DFT results

chalcopyrite ZnGeAs2 (space group I-42d), +1.6% uniaxial strain along [100] | vdW-DF (remark: doubtful: the gap is so narrow that the bands may be crossed or inverted) | calculated Eg 0.10 eV [lab value: unstrained ZnGeAs2 (chalcopyrite, I-42d): band gap = 1.16 eV]
tetragonal Nb2Ru3 (space group No. 139) | TPSS | electronic density of states near the Fermi level (within about 0.2 eV) 0.755 states/eV per atom